First-principles data

Calculations on Ga₂ScLa (P4/mmm) (+1% uniaxial deformation along [001]) with PBEsol yield a calculated band gap of 0.00 eV.
With PBE0, we obtain for W₂SO₅ (P4mm) (+1.5% (110) biaxial strain) a calculated band gap of 2.36 eV.
With HSE12s, we obtain for WAsO4 (Amm2) a calculated band gap of 0.00 eV.
With r2SCAN+SOC, we obtain for SnAlTa (Imma) a calculated band gap of 0.00 eV.
With PBEsol, we obtain for AlGaCu₂S₃Se (P1) (with the lattice vectors of Cu₂InAlS₃Se) a calculated band gap of 0.73 eV.
With rVV10, we obtain for CN₆O (Pnma) (at 8 GPa) a calculated band gap of 3.11 eV.
Calculations on AlCoTi (I4mm) with PBEsol yield a calculated band gap of 0.00 eV.
Calculations on Ga₃InP₃Sb (R3m) with LDA yield a calculated band gap of 0.00 eV.
Calculations on AlKRb₂F₆ (P3̄m1) with DD-r2SCANH+SOC yield a calculated band gap of 11.96 eV.
With PBEsol, we obtain for Ti3AlCN (P-3m1) a calculated band gap of 0.00 eV.
With HSE06, we obtain for CaLuZn (I4mm) (on the lattice of CaLaZn) a calculated band gap of 0.00 eV.
With HSE06, we obtain for Zr2GeC (R-3m) a calculated band gap of 0.00 eV.
Calculations on IrAgNiCo (Pmm2) (+1% [010] uniaxial strain, lateral dimensions fixed) with HSE06 yield a calculated band gap of 0.00 eV.
Calculations on Sn₃C₅ (P4̄3m) with HSE06 (remark: doubtful) yield a calculated band gap of 0.35 eV.
Calculations on InCsO₂ (R3̄m) with r2SCAN yield a calculated band gap of 2.74 eV.
Calculations on IrKRb₂F₆ (Fm3̄m) with LDA (VWN) yield a calculated band gap of 2.29 eV.
Calculations on Mo₂Ti₂S₅Te₃ (P3m1) (+0.75% uniaxial deformation along [11̄00]) with HSE06+D3(BJ) yield a calculated band gap of 0.00 eV.
Calculations on w-BN (P63mc) (-1% biaxial strain in the (11-20) plane) with HSE06 yield a calculated band gap of 6.60 eV. Measurements on unstrained BN (hexagonal, P63/mmc) find a band gap of 5.95 eV.
With HSE06, we obtain for BiYK₂Se₄ (P2/m) a calculated band gap of 2.51 eV.
Calculations on chalcostibite CuSbS₂ with DD-RSH-CAM yield a calculated band gap of 1.71 eV. In the lab, it shows a band gap of 1.5 eV (direct, p-type).
With MN15-L, we obtain for BiAlO₃ (C2/m) a calculated band gap of 3.01 eV.
Calculations on CsSrGaCl6 (P312) with N12-SX yield a calculated band gap of 5.16 eV.
Calculations on MgK₂H₄ (I4/mmm) with LDA yield a calculated band gap of 3.16 eV.
With PBEsol, we obtain for CsCl-type CuSc a calculated band gap of 0.00 eV. In experiments on it, the band gap is 0 eV (CsCl type, a metal, no gap).